First-principles data

Formula  System  Theory  Remark  Result
clean Si(001)-(2×1) apart from the reaction site  reaction SiCl2* → SiCl* + Cl* (decomposition of an adsorbed fragment; the group's Cl moves to a surface Si atom that is two bonds from its site) bridging the two atoms of one dimer (Si and Si), slab model with a 2.36 nm² lateral cell  transition-state theory on rev-vdW-DF2//r2SCAN+rVV10  r2SCAN+rVV10 missed its lab check on barriers; a state with two lone dangling bonds may have a lower, spin-polarized form  log10 k (k in s⁻¹) at 400 °C 8.6; log10 k (k in s⁻¹) at 600 °C 9.5; log10 k (k in s⁻¹) at 800 °C 10.1; log10 k (k in s⁻¹) at 1000 °C 10.5
α-cristobalite SiO2(101) with 4.9 single silanols per nm²  reaction O-Hf(NEtMe)3* → O-Hf(NEtMe)(NMeCHMe)* + HNEtMe (hydrogen transfer between ligands; following O-H* + Hf(NEtMe)4 → O-Hf(NEtMe)3* + HNEtMe; the grafted Hf is bonded to one O and one OH of the surface), 1.63 nm² cell  transition-state theory on r2SCAN+rVV10  not checked against measurements; the products lie above the transition state  log10 k (k in s⁻¹) at 100 °C -4.6; log10 k (k in s⁻¹) at 200 °C -0.9; log10 k (k in s⁻¹) at 300 °C 1.6; log10 k (k in s⁻¹) at 400 °C 3.3